[GGA-PBEsol] hexagonal Ta2WVS8 (P-6m2), Bi_Ta center, substituted fraction x = 1/6: mean density of states in a window of roughly ±0.4 eV centred on EF = 0.408 states/eV per atom, spin polarization near the Fermi level = -8.92 %, max. atomic spin moment ms = 0.964 μB
[HISS] A15 Ta3Sn, Bi_Sn center, 25% Bi-doped: mean density of states in a window of roughly ±0.4 eV centred on EF = 0.613 states/eV per atom